{"compound": "the reaction Ta(NH3)F* → Ta(NH2)(HF)* on N-terminated ε-TaN(10-11)", "method": "optB88-vdW//rev-vdW-DF2", "remark": "this method puts whole depositions too far uphill", "reaction energy at infinite separation of the adsorbed species [eV]": 1.57}
{"compound": "methylated a-SiO₂ (SiOCH model) with 2.8 Si-CH₃ and 1.4 OH per nm²", "system": "reaction O-H* + Mo(NtBu)2(NMe2)2 → O-Mo(NtBu)(NHtBu)(NMe2)2* (Mo(NtBu)2(NMe2)2 = bis(tert-butylimido)bis(dimethylamido)molybdenum), in-plane cell area 1.45 nm²", "method": "r2SCAN+rVV10", "remark": "this method missed its lab check on barriers; one patch of a glass that a learned potential made; the slab may have a lower form", "energy barrier with respect to the adsorbed state [eV]": 0.38, "ETS relative to the separated reactants [eV]": -0.69}
{"compound": "zinc blende gallium arsenide", "space_group": "F-43m", "system": "point defect Liᵢ, defect charge +1, concentration 1e20 cm⁻³, carrier-phonon scattering not included", "method": "PBEsol (partly with r2SCAN force constants) + T-matrix and Boltzmann transport", "remark": "the same calculation in r2SCAN missed its lab check on dopants that give free carriers; the defect's scattering is probably a little low", "lattice thermal conductivity κL at 300 K with the defect modeled as a massless force-constant perturbation [W/mK]": 30.9}
{"compound": "stepped Ir(211) with one Ir atom at a depth of 0.7 Å replaced by Ag", "method": "rev-vdW-DF2", "Ag height above the topmost atoms of the clean surface [angstrom]": -0.04, "off-site relaxation distance of silver [angstrom]": 0.73, "distance from the silver atom to its nearest iridium neighbor [angstrom]": 2.77, "Bader net atomic charge Q(Ag) [e]": 0.15, "Δr_max (host atoms) [angstrom]": 0.08}
{"compound": "bare Cu(111)", "system": "(cyclopentadienyl)tris(dimethylamido)hafnium adsorbed on a full inhibitor layer of 1-octanethiol (bound by OctSH → C8H17S* + ½ H2; 6.1 per nm²), less one molecule per cell,, 1.48 nm² cell", "method": "r2SCAN+rVV10", "remark": "not checked against measurements", "molecular adsorption energy, E(surface + molecule) − E(surface) − E(molecule) [eV]": -0.57}
{"compound": "surface reaction NH₃_ads + Br_ads → NH₂_ads + HBr_ads on Si-terminated TaSi₂(10-12)", "method": "optB88-vdW//rev-vdW-DF2", "remark": "the same calculation in rev-vdW-DF2 missed its lab check", "activation energy Ea (reference: reactants adsorbed separately) [eV]": 1.34}
{"compound": "regular In-O bond near the a-HfO₂/a-In₃GaZn₂O₈ interface", "system": "2.3 Å into the amorphous In3GaZn2O8 from interface 1, total charge 0, reaction: among the atoms of In-O + HF, a step that breaks O-H and forms O-H", "method": "r2SCAN", "remark": "one path at one site in one model; not checked against measurements", "initial-state energy relative to the isolated neutral site and gas-phase HF [eV]": -0.42, "final-state energy on the reaction path, measured from the unreacted neutral site and isolated HF [eV]": -0.03}
{"compound": "Al₃Li", "space_group": "Pm-3m", "system": "single Al self-diffusion hop by the vacancy mechanism, jump vector (0, 0.5, 0.5) in fractional coordinates, jump length 2.83 Å", "method": "r2SCAN", "remark": "not checked against measurements", "migration barrier [eV]": 0.74}
{"compound": "B82-Zr2Al", "space_group": "P63/mmc", "system": "r2SCAN structure", "method": "r2SCAN + spin-orbit coupling + Boltzmann transport with a constant mean free path", "remark": "not checked against measurements", "transverse Lorentz-force magnetoresistance Δρ/ρ (mean over three axes, B × MFP = 100 T nm) [%]": 1.0, "transverse Lorentz-force magnetoresistance Δρ/ρ (mean over three axes, B × MFP = 1000 T nm) [%]": 32, "longitudinal orbital magnetoresistance Δρ/ρ at Bℓ = 100 T nm, averaged over three axes [%]": 0.27, "longitudinal orbital magnetoresistance Δρ/ρ at Bℓ = 1000 T nm, averaged over three axes [%]": 8.3}
{"compound": "amorphous TiO₂ with 4.1 OH per 100 Å² of surface", "system": "reaction [C4H10O3P]H* + HfCl4 → [C4H10O3P]HfCl3* + HCl at a full inhibitor layer of butylphosphonic acid (bound by BuPO3H2 + OH* → PC4H10O3* + H2O; 3.4 per nm²), 1.46 nm² supercell, gas pressure 10 Pa", "method": "transition-state theory on ωB97M-V//r2SCAN+rVV10", "remark": "not checked against measurements; an unconfirmed saddle; one patch of a glass that a learned potential made; with estimated vibrations", "Arrhenius activation energy at 250 °C, relative to the adsorbed state [eV]": 0.94, "log10(k/s⁻¹) from the adsorbed state at 250 °C": 4.0, "decadic logarithm of the reaction probability per incident molecule at 250 °C": 0.0}
{"compound": "the reaction 1/2 [RhCl3]2(g) + SiH3CH3(g) → Rh(s) + SiCl3CH3(g) + 3/2 H2(g)", "method": "ωB97M-V with measured sublimation enthalpies", "remark": "this method missed its lab check", "enthalpy of reaction at 298 K [eV]": -5.27}
{"compound": "gas-phase dissociative electron attachment e⁻ + ZnH(hmds) → ZnH + hmds⁻", "system": "hmds: bis(trimethylsilyl)amido", "method": "r2SCAN-D4//ωB97X-D3(BJ)", "remark": "not checked against measurements", "reaction threshold energy from thermochemistry at 0 K [eV]": 1.39}
{"compound": "pair of neutral Mn and Ga atoms in vacuum", "system": "lowest electronic state found, relative to the separated-atom limit", "method": "scalar-relativistic LDA", "remark": "not checked against measurements", "energy relative to the separated atoms at R = 1.2 Å [eV]": 35.99, "energy relative to the separated atoms at R = 1.3 Å [eV]": 22.53, "energy relative to the separated atoms at R = 1.4 Å [eV]": 13.62, "energy relative to the separated atoms at R = 1.5 Å [eV]": 7.938, "energy relative to the separated atoms at R = 1.6 Å [eV]": 4.279, "energy relative to the separated atoms at R = 1.8 Å [eV]": 0.456}
{"compound": "splitting of chemisorbed CH₂CHC into adsorbed CHCHC and a hydrogen adatom on Si-terminated C54-type TiSi₂(111)", "method": "RPBE//rev-vdW-DF2", "ETS − EIS, with the adsorbed reactant as initial state [eV]": 1.07}
{"compound": "VN (vanadium nitride)", "space_group": "P-6m2", "system": "point defect Al_N", "method": "r2SCAN", "remark": "a structure wasn't relaxed in its final electronic state", "q_Bader(Al) [e]": 1.43, "atomic magnetic moment of aluminum [μ_B]": 0.0, "Ω_rel [Å³]": 12.7, "shortest aluminum-vanadium distance [angstrom]": 2.22, "shortest aluminum-nitrogen distance [angstrom]": 2.63}
{"compound": "NH₃ adsorbed on the clean Ru(0001) surface", "system": "adsorbed as the whole molecule, 0.99 per square nanometre", "method": "r2SCAN+rVV10", "net QTAIM charge of the adsorbate [e]": 0.13, "Δφ upon adsorption [eV]": -0.85}
{"compound": "substrate-free Hf₀.₅Zr₀.₅O₂ film 5 cation layers thick, cut parallel to the (111) plane of the monoclinic P21/c crystal", "system": "Hf/Zr on alternate atomic planes, both surfaces substituted, each with 1 × (3 O → 2 N) per 49 Å² cell", "method": "r2SCAN+rVV10", "remark": "not checked against measurements", "⟨q_Bader⟩ of cations in cation layer 1 (numbered from the higher-E_vac side) [e]": 2.54, "⟨q_Bader⟩ of cations in cation layer 2 (numbered from the higher-E_vac side) [e]": 2.62, "⟨q_Bader⟩ of cations in cation layer 3 (numbered from the higher-E_vac side) [e]": 2.66, "⟨q_Bader⟩ of cations in cation layer 4 (numbered from the higher-E_vac side) [e]": 2.64, "⟨q_Bader⟩ of cations in cation layer 5 (numbered from the higher-E_vac side) [e]": 2.53}
{"compound": "GaP (gallium phosphide)", "space_group": "F-43m", "system": "shear displacement of 1/2[1-10] across the (111) slip plane, shuffle plane, 2% in-plane biaxial tension", "method": "r2SCAN", "Burgers vector magnitude of the slip [angstrom]": 3.932}
{"compound": "gaseous Mo(cod)(CO)4⁻", "system": "anion of: tetracarbonyl(1,5-cyclooctadiene)molybdenum", "method": "ωB97M-V//ωB97X-D3(BJ)", "spin multiplicity of the ground state": 2}
{"compound": "CH₃CH(CH)NC(CH₃)NCH(CH₂)CH₃* → CH₃CH(CH)NC(CH₃)NCH(CH)CH₃* + H* on Co(0001)", "method": "optB88-vdW//rev-vdW-DF2", "remark": "the same calculation in rev-vdW-DF2 missed its lab check", "ETS − EIS, with the adsorbed reactant as initial state [eV]": 0.52}
{"compound": "dissociative electron attachment to gas-phase SCl₃ yielding SCl₂⁻ + Cl", "method": "ωB97M-V//ωB97X-D3(BJ)", "remark": "not checked against measurements", "reaction threshold energy from thermochemistry at 0 K [eV]": -1.29}
{"compound": "Al₃Sc (scandium trialuminide)", "space_group": "Pm-3m", "system": "point defect Ta_Sc", "method": "r2SCAN", "remark": "not checked against measurements", "formation energy relative to the most stable Ta site in the extreme Al-rich limit, where a native defect has zero formation energy [eV]": 0.00, "formation energy relative to the most stable Ta site in the extreme Sc-rich limit, where a native defect has zero formation energy [eV]": 0.72, "E_f − E_f,min for Ta sites at mid-range chemical potentials [eV]": 0.00}
{"compound": "pair of neutral Ti and Mn atoms in vacuum", "system": "lowest-energy state found, classical scattering from the repulsive branch, Ti incident on Mn at rest, as a function of laboratory energy", "method": "scalar-relativistic r2SCAN", "remark": "not checked against measurements", "−(1/N)(dE/dx)_n at E = 187 eV [eV Å²]": 259, "−(1/N)(dE/dx)_n at E = 561 eV [eV Å²]": 493, "−(1/N)(dE/dx)_n at E = 1871 eV [eV Å²]": 917, "−(1/N)(dE/dx)_n at E = 5614 eV [eV Å²]": 1360}
{"compound": "aqueous reaction Si(NH₂)₂(OH)-NHSiH₃ + OH⁻ (Si–N scission, SiN_x cluster model)", "system": "no further explicit waters, etchant at 1 mol/L, associative path", "method": "PBE0-D3(BJ)/SMD//B3LYP-D4", "remark": "this method missed its lab check; with so few waters the separated reactants lie too high, so the etchant seems too reactive", "relative Gibbs energy of the pre-reactive complex (25 °C, separated reactants as zero) [kJ/mol]": -33.6, "Gibbs energy of activation for TS1 measured from the separated reactants (Si-O formation and H transfer, 25 °C) [kJ/mol]": 34.1, "G(adduct intermediate) − G(separated reactants) at 25 °C [kJ/mol]": -6.6, "free energy of the second transition state (Si–N bond breaking and hydrogen transfer) with respect to the isolated reactants at 25 °C [kJ/mol]": 39.8, "ΔG of the product complex vs. separated reactants (25 °C) [kJ/mol]": -45.1}